Q: What does GGA-PBEsol give for a neutral Y-site vacancy in YAlO₃ (yttrium monoaluminate) (Imma) (40 atoms per supercell, pure elements as reference)?
A: The formation energy is 12.83 eV.